Computed values

At the RPBE//rev-vdW-DF2 level, the reaction chd* → cyclo[CH2CHCHCHCHCH]* + H* on Ru(0001) precovered with 1.9 (Cp) per nm² (1.59 nm² cell, chd: 1,3-cyclohexadiene) shows an energy barrier for the surface reaction from the adsorbed initial state of 0.20 eV.
At the r²SCAN+rVV10 level, a single F atom adsorbed on free-standing monolayer 2H-MoS<sub>2</sub> under −2% biaxial strain (remark: such values missed their lab check) shows a transition level ε(+/0) measured from the VBM of 0.50 eV, a transition level ε(+/0) measured down from the CBM of 1.52 eV, an ε(+1/0) vs. vacuum of -5.60 eV, a transition level ε(0/−) measured from the VBM of 1.12 eV, a transition level ε(0/−) measured down from the CBM of 0.91 eV and an ε(0/-1) vs. vacuum of -4.98 eV.
According to HISS, a near-interfacial C_i defect in the SiO<sub>2</sub>-on-4H-SiC(11-20) structure (2.5 Å deep in a-SiO<sub>2</sub> from interface 2, coordination 2 O + 1 Si (q = +2), 2 O + 1 Si (q = -2)) (remark: one site in one model; shallow levels aren't counted; includes a wider rearrangement of the stack; its rebonding leaves an atom further out short of a bond; the defect moves or rebonds away from this site) has a thermodynamically stable charge state with E<sub>F</sub> at the 4H-SiC valence band maximum of 1 e and a thermodynamically stable charge state with the Fermi level at the 4H-SiC CBM of -2 e.
At the HSE06 ΔSCF on r²SCAN+rVV10 geometries level, a surface F atom (bonded to 3 Zn; 3.0 Å below the adsorbate-free surface's top heavy atom; one of 2 alike) beside reacted HCl (split into Cl (on Zn) and H (on O)) on fluorinated wurtzite ZnO(10-10), with 11.9 F per nm² (coverage 0.75 per nm²) (remark: its lab check passed, but had no case like this; the surface is metastable, as it has a lower form; other products may be lower) shows a F 1s core-level binding energy (CLBE, from the surface's pre-adsorption vacuum level, aligned to one measured peak) of 691.23 eV.
According to HSE06 on r²SCAN geometries, an O atom (bonded to 2 In and 1 Ga at 1.86 to 2.19 Å) in amorphous InGaZnO_x (In/Ga/Zn molar ratio 1/2/1) (sample 8, generated by quenching, no defect introduced) (remark: such values missed their lab check; a learned potential made the glass; the sign means little, as η is near 1) has a ¹⁷O quadrupole coupling constant (C_Q) of -4.73 MHz.
At the rev-vdW-DF2 level, the reaction Ir(acac)(CO)2* → Ir(CH3C(O)CC(CH3)O)(CO)2* + H* on Ir(211) precovered with 5.5 H per nm² (1.82 nm² cell, acac: acetylacetonate) (remark: this method missed its lab check on clean surfaces' barriers; an adsorbed state may be short-lived; the barrier may be far too high, as the path may not begin at the reactant's lowest pose) shows an energy barrier for the surface reaction from the adsorbed initial state of 0.70 eV.
At the r²SCAN on HSE06 geometries level, Cd<sub>Ga</sub> in wurtzite GaN (space group P6<sub>3</sub>mc) (charge 0, spin 1/2, about Cs symmetry, nucleus: Ga with 4 N at 1.94 to 1.95 Å, 3.52 Å from the atom with the most spin) shows a ⁶⁹Ga quadrupolar coupling constant C<sub>Q</sub> of -0.96 MHz and a Voronoi spin population of the atom of -0.002 electrons.
At the HSE06 (partly with r²SCAN force constants) + T-matrix and Boltzmann transport level, Sn<sub>Zr</sub> in monoclinic ZrO<sub>2</sub> (direction-averaged value for charge-neutral defects) (remark: the same calculation in r2SCAN missed its lab check; the host's anharmonic force constants fit less well than usual) shows a defect density required to reduce the lattice thermal conductivity by 10% at room temperature of 1e+20 cm⁻³.
At the rev-vdW-DF2 level, the band of the umbrella of CH3 bonded to Si (3 modes per cell) at the reacting site after the step N-H* + SiMe3(NMe2) → N-SiMe3* + HNMe2 on amorphous Si3N4 with 4.3 NH2 and 4.3 NH per nm² (1.2 nm² cell) (remark: such values missed their lab check in r2SCAN+rVV10; one small patch, and a learned potential made the glass; the product may have lower forms) shows an intensity-weighted band center in the harmonic approximation of 1227 cm^-1.
At the r²SCAN+rVV10 on rev-vdW-DF2 geometries level, an ordered monolayer of the sulfonic acid C8H18O3S (R-SO3H → RSO3* + ½ H2, R = octyl) on bare TiN(100) (3.2 molecules per nm², 2 per cell) (remark: not checked against measurements) shows an average reaction energy per adsorbate (uncoated surface and gas as reference, negative = favourable) of -3.58 eV and a surface work function prior to functionalisation of 2.79 eV.
According to ωB97X-D3(BJ), the homogeneous gas-phase silylation step IrCl(CO)<sub>3</sub> + Si<sub>2</sub>Cl<sub>6</sub> → Ir(SiCl<sub>3</sub>)(CO)<sub>3</sub> + SiCl<sub>4</sub> has a S(TS) − ΣS(isolated starting reactants) at 298 K and 1 bar for step 2 of 2 on the singlet path of -204.1 J/(mol K) and a zero-point energy contribution to the transition-state enthalpy relative to the separated reactants (singlet pathway, step 2 of 2) of 1.9 kJ mol⁻¹.
According to harmonic transition-state theory on r²SCAN+rVV10//rev-vdW-DF2, the reaction AlH3(N(CH3)3)* → AlH3* + N(CH3)3* on Mo(110) precovered with 10.7 F per nm² (1.12 nm² cell) (remark: the same calculation in rev-vdW-DF2 missed its lab check on clean surfaces' barriers; the layer rearranges into a higher form than its reference, and a lower one may exist; an adsorbed state may be short-lived; it may split as it lands; the layer has a lower arrangement that the search missed; the barrier may be too high, as the path starts above the reactants' lowest state; only an estimate, as no saddle converged; may be too fast, as any rise to the separated fragments isn't counted) has a log10 of the forward rate coefficient in s⁻¹ at 200 °C of -6.9, a log10 of the forward rate coefficient in s⁻¹ at 300 °C of -3.3 and a log10 of the forward rate coefficient in s⁻¹ at 400 °C of -0.8.
At the r²SCAN with a full core hole level, an O atom (of a hydroxyl; neighbours Ga at 1.96 Å (which has 5 O), In at 2.26 Å (6 O), In at 2.26 Å (6 O); H at 1.004 Å; 1.0 Å from the defect) at interstitial H (charge +1; as a hydroxyl; nearest metals Ga at 2.5 Å, Ga at 2.5 Å, Zn at 2.6 Å, In at 2.7 Å and In at 2.7 Å) in amorphous In-Ga-Zn oxide (In:Ga:Zn = 2:1:2) (1 eV broadening, energy scale calibrated to ZnO's measured peak) (remark: such values missed their lab check; a learned potential made the glass; includes a lasting rearrangement of the glass) shows an O K-edge absorption onset at a cross section of 0.25 Mb of 533.59 eV, an absorption-weighted mean photon energy ⟨E⟩ at the O K edge from 528 to 548 eV of 539.57 eV, an O K-edge XAS peak position (1st of 2 peaks) of 535.2 eV and an E<sub>peak</sub> (O K-edge XAS, 2nd of 2 peaks) of 539.4 eV.
According to DFT-r2SCAN, interstitial Ag in B-Nb2O5 (space group C2/c) has a minimum Ag–O interatomic distance in charge state +5 of 1.95 Å, a minimum Ag–O interatomic distance in charge state +4 of 1.98 Å, a minimum Ag–O interatomic distance in charge state +2 of 2.03 Å and a minimum Ag–O interatomic distance in charge state +1 of 2.07 Å.
At the r²SCAN+rVV10 level, a free-standing α-Al<sub>2</sub>O<sub>3</sub>(01-12) thin film (corundum, R-3c, 8 cation layers) (clean 2×2 slab cell, 1 La replacing Al per 97 Å² cell, dopants one cation layer below the surface, indices w.r.t. the 4.8 × 4.8 × 13.0 Å cell) (remark: not checked against measurements) shows a dopant-induced mean bond-vector change of cation layer 7 (layers counted from the face near the dopants) of 0.00 Å and a dopant-induced mean bond-vector change of cation layer 8 (layers counted from the face near the dopants) of 0.00 Å.
At the DFT-r2SCAN level, the Hf<sub>Y</sub>-Ge<sub>Y</sub> associate in cubic Y<sub>2</sub>O<sub>3</sub> (charge -2, on the Y site with 6 O at 2.28 Å and the Y site with 6 O at 2.25 to 2.33 Å, atom: O with 1 Hf at 1.97 Å and 2 Y at 2.20 to 2.31 Å, 2.0 Å from the defect) shows a QTAIM atomic charge of O in the ground state of -1.37 e and a Δq<sub>Bader</sub>(O) relative to the pristine bulk of 0.10 e.